optB88-vdW//rev-vdW-DF2 run on surface dissociation step AlH(CH₃)₂* + * → Al(CH₃)₂* + H* on Al/Rh-terminated RhAl(110) (remark: the same calculation in rev-vdW-DF2 missed its lab check; a bond is so stretched that an adsorbate may be little more than its pieces; the top lies below the separated reactants or products) finished: forward barrier E_a,fwd, referenced to the adsorbed reactant = 0.06 eV
HSE06 hybrid DFT run on zinc indium gallium oxide (ZnInGaO₄) in R3m, Er replacing Ga (Er_Ga), ordered structure, neutral charge state finished: Er-O bond length (3 nearest O atoms) = 2.09 angstrom, Er–O stretching force constant for the 3 nearest O neighbors = 11.7 eV/Å², separation between erbium and its 4th closest neighboring oxygen atom = 2.15 angstrom, spring constant along the line from erbium to the 4th closest oxygen atom = 6.7 eV/Å², separation between erbium and its 5th closest neighboring oxygen atom = 2.17 angstrom, spring constant along the line from erbium to the 5th closest oxygen atom = 6.5 eV/Å²
rev-vdW-DF2//r2SCAN+rVV10 run on Ni(100) slab, initially bare, with S surface coverage of 16.7 atoms per square nanometre, removal of one surface atom as Ni(g), periodic surface cell, 0.96 nm² in area (remark: not checked against measurements; a rebuilt layer, which a real surface needn't reach; an upper bound; its electronic state is in doubt) finished: minimum removal energy over the sites sampled, any ligands coming from the surface = 4.75 eV
scalar-relativistic CCSD(T) run on an isolated pair of neutral Sc and Zr atoms, lowest electronic state found, spin-unrestricted (remark: unlike r2SCAN's) finished: excess of α over β electrons at an interatomic distance of 2.2 Å = 1
rev-vdW-DF2 run on SiF₄* on Ir(111) finished: intramolecular F–Si bond length of the adsorbed species = 1.57 angstrom
ωB97M-V//ωB97X-D3(BJ) run on the gas-phase dissociative ionization e⁻ + SnH2(NMe2)2 → SnH2(NMe2) + NMe2⁺ + 2 e⁻ (remark: not checked against measurements; a ground state's spin is unsure; the ion is taken intact, though it has a lower isomer) finished: thermodynamic threshold (T = 0 K) = 11.28 eV
ωB97M-V//r2SCAN+rVV10 run on α-cristobalite SiO₂(101) with 4.9 single Si-OH groups per nm², reaction O-H* + Hf(OEt)4 → O-Hf(OEt)3* + EtOH (first ligand exchange), slab model with a 1.63 nm² lateral cell (remark: not checked against measurements) finished: adsorption energy prior to reaction, negative for binding = -1.67 eV, reaction energy after desorption of the gaseous product, relative to the separated reactants = -1.28 eV, reaction energy ΔE, separated reactants → separated products, at the most favorable site found = -1.36 eV, E(adsorbed products) − E(separated reactants), before desorption = -2.30 eV, desorption energy of the gaseous product = 1.02 eV
r2SCAN-D4//ωB97X-D3(BJ) run on gas-phase dissociation BH(NMe3) → BH + NMe3 (remark: not checked against measurements; a ground state's spin is unsure) finished: BDE at 0 K = 1.27 eV
HSE06 hybrid DFT run on anatase O₂Ti, Fe replacing Ti (Fe_Ti), charge -1, spin 5/2, about D2d symmetry, nucleus: Fe with 6 O at 1.98 to 2.04 Å, part of the defect and with the most spin (remark: transition-metal guests' couplings missed their lab check; the orbital term is left out, and may be large) finished: ⁵⁷Fe Fermi contact coupling = -20.9 MHz, ⁵⁷Fe dipolar hyperfine parameter A_dip (A∥ = A_iso + 2A_dip) = -0.03 MHz
r2SCAN meta-GGA run on amorphous 1:3:2 indium-gallium-zinc oxide, Ga atom (bonded to 5 O; 3.48 Å from the defect) at interstitial H (charge -1; as a hydroxyl; nearest metals Zn at 2.4 Å, In at 2.7 Å, In at 2.8 Å, Ga at 2.8 Å and Ga at 3.0 Å) (remark: such values missed their lab check; a learned potential made the glass; it may ionize in a larger cell; metals trap two of the electrons, and in HSE06 such forms are almost never as stable as charge +1; the sign means little, as η is near 1) finished: ⁷¹Ga QCC (C_Q) = -15.5 MHz, electric-field-gradient (EFG) asymmetry η = 0.90
r2SCAN+rVV10//rev-vdW-DF2 run on *Mo(NH₂)F₂ → *MoF₂ + *NH₂ on β-Mo₂N(001) (Mo/N-terminated) (remark: the same calculation in rev-vdW-DF2 missed its lab check) finished: forward barrier E_a,fwd, referenced to the adsorbed reactant = 0.88 eV
r2SCAN + T-matrix and Boltzmann transport run on 3C-CSi, vanadium replacing Si, q = +1, defect density 1×10²⁰ cm⁻³, without phonon-carrier scattering (remark: this method missed its lab check on dopants that give free carriers; the defect's scattering is probably a little low) finished: average defect scattering rate of 2 THz phonons from the force-constant difference alone = 0.10 ns⁻¹, average defect scattering rate of 3 THz phonons from the force-constant difference alone = 0.53 ns⁻¹, average defect scattering rate of 4 THz phonons from the force-constant difference alone = 1.7 ns⁻¹, average defect scattering rate of 6 THz phonons from the force-constant difference alone = 7.8 ns⁻¹, average defect scattering rate of 8 THz phonons from the force-constant difference alone = 27 ns⁻¹, average defect scattering rate of 12 THz phonons from the force-constant difference alone = 32 ns⁻¹
r2SCAN+rVV10//rev-vdW-DF2 run on reaction tmeda* → CH3N(CH3)CH2CHN(CH3)CH3* + H* on Al/Ni-terminated NiAl(110), tmeda: tetramethylethylenediamine (remark: not checked against measurements) finished: ΔE_rxn (species adsorbed separately) = 0.08 eV
DFT-LDA run on polar orthorhombic ZrO₂ (space group Pca2₁), stress-free, single domain, axis 1 the long one and 3 along the polarization as counted from fluorite (remark: not checked against measurements) finished: piezoelectric constant e33 = -1.78 C m⁻², piezoelectric constant e31 = -1.21 C m⁻², piezoelectric constant e32 = -1.72 C m⁻², piezoelectric constant e15 = -0.19 C m⁻², piezoelectric constant e24 = 0.77 C m⁻²
B3LYP-D4/C-PCM with no outer waters run on [Co(NH₃)(H₂O)₅]²⁺ in aqueous solution, quartet state, octahedral geometry finished: d(O–H) of the most positively charged hydrogen = 0.971 angstrom, zero-point vibrational energy = 420.8 kJ mol⁻¹, coordination number of Co = 6
r2SCAN + transition-state theory with r2SCAN vibrations run on Ir vacancy on the Si-terminated (011) surface of MnP-type IrSi, most stable bulk-truncated termination (remark: this method missed its lab check on pure metals' adatoms; the perfect crystal would probably distort at 0 K; a lower path may exist; the crystal distorts easily, so it may depend on the cell; may not be converged with the cell's size) finished: base-10 logarithm of the surface mass-transport coefficient δD in cm³ s⁻¹ across [100] at 100 °C, stoichiometric material = -67.1, base-10 logarithm of the surface mass-transport coefficient δD in cm³ s⁻¹ across [100] at 300 °C, stoichiometric material = -46.5, base-10 logarithm of the surface mass-transport coefficient δD in cm³ s⁻¹ across [100] at 400 °C, stoichiometric material = -40.8
r2SCAN+rVV10 run on otherwise clean Si(001)-2×1, reaction In(CH3)2* → InCH3* + CH3* (decomposition of an adsorbed fragment; the group's CH3 moves to a surface Si atom that is three or more bonds from its site, and its In atom bonds to a surface Si atom that is two bonds from its site) at the two atoms of one dimer (Si-In(CH3)2 and Si-CH3), 2.36 nm² cell (remark: this method missed its lab check on barriers; the path was followed in a higher electronic state; the surface rearranged as it relaxed) finished: forward activation energy = 0.23 eV, E_a,rev = 1.81 eV
ωB97M-V/SMD//B3LYP-D4 with no outer waters run on [Cd(NO₃)(OH)(H₂O)₄](aq), distorted octahedral, singlet, ligand bound by 1 O; ligand, in any protonation state: nitrate finished: orbital energy of the HOMO = -10.189 eV, E_LUMO (possibly a diffuse state) = 0.435 eV, solvation energy from a continuum solvent model = -187.1 kJ mol⁻¹, electric dipole moment = 18.18 D
rev-vdW-DF2 run on atomic N adsorbate/Mo(111) system finished: sum of net atomic Bader charges over the adsorbate = -1.29 e, ΔΦ upon adsorption (1 adsorbate per 1.2 nm²) = 0.00 eV, highest-frequency harmonic mode of the adsorbate = 499 cm-1
r2SCAN meta-GGA run on amorphous In2O3, In atom (bonded to 5 O; 3.87 Å from the defect) at an O vacancy (charge +2; the missing O was bonded to 4 In; nearest metals In at 2.2 Å, In at 2.5 Å, In at 2.9 Å, In at 3.0 Å and In at 3.6 Å) (remark: such values missed their lab check, which had only other elements; a learned potential made the glass) finished: ¹¹⁵In quadrupolar coupling constant C_Q = 261 MHz, electric-field-gradient (EFG) asymmetry η = 0.63
PBEsol on HSE06 geometries run on gallium phosphide (GaP), vacancy–vacancy complex (V_Ga–V_P), charge -1, spin 1/2, about Cs symmetry, nucleus: Ga with 3 P at 2.31 to 2.32 Å, 4.21 Å from the atom with the most spin (remark: this charge is never the stable one) finished: spin density integrated over the atom's Voronoi cell = 0.149 electrons
r2SCAN ΔSCF on HSE06 geometries run on HfO₂/SiO₂ on a (110)-oriented silicon substrate, O atom (bonded to 2 Hf at 1.92 to 1.96 Å with an angle of 112°; 1.6 Å into the amorphous HfO2 from the SiO2/HfO2 interface nearest the channel's lower face) in a stack (remark: atoms' shifts narrowly missed their lab check; one small model of the interface; includes this model's interface dipole) finished: O 1s photoelectron peak shift in binding energy, zeroed at the mean line within the amorphous SiO₂ film on the channel's upper side = -2.16 eV
PBE0-D3(BJ) on r2SCAN+rVV10 geometries run on silicon-rich hydrogenated amorphous silicon nitride (SiN:H) with 13% H (modelled as Si52N56H16), reaction Si-N + H2 → Si-H + H-N of one molecule with one Si-N bond, mean over 3 typical bonds (remark: the same calculation in r2SCAN+rVV10 missed its lab check on reaction energies; the glass is a bond-switching model; at some sites the attacked bond doesn't fully break) finished: Δ_rE relative to the infinitely separated molecule and glass, negative if exoergic = 0.95 eV
transition-state theory on optB88-vdW//r2SCAN+rVV10 (no better than guessing on published processes) run on uncovered W(110) vs. NH₂/NH-terminated amorphous Si₃N₄ (4.3 and 4.3 per nm² respectively), initial uptake of HfCl4 after the inhibitor 1-hexene (100 Pa; a layer with a one-molecule gap in each cell wherever it stays), 10 Pa precursor partial pressure (remark: r2SCAN+rVV10 missed its lab check on sticking probabilities; first steps on ideal surfaces, not a film's selectivity; one patch of a glass that a learned potential made; the limits are for a further step that takes 1 s or no time; the slab has a lower form; this approach missed its lab check on selectivity; uptake on Si3N4 may be too high; uptake on W(110) is rough) finished: lower bound on the base-10 logarithm of the uptake rate on W(110) relative to Si₃N₄ at 150 °C = -2.0, lower bound on the base-10 logarithm of the uptake rate on W(110) relative to Si₃N₄ at 250 °C = -5.1, lower bound on the base-10 logarithm of the uptake rate on W(110) relative to Si₃N₄ at 350 °C = -7.1, upper limit of log10 of the uptake rate on W(110) over that on Si₃N₄ at 150 °C = -0.2, upper limit of log10 of the uptake rate on W(110) over that on Si₃N₄ at 250 °C = -0.7, upper limit of log10 of the uptake rate on W(110) over that on Si₃N₄ at 350 °C = -1.2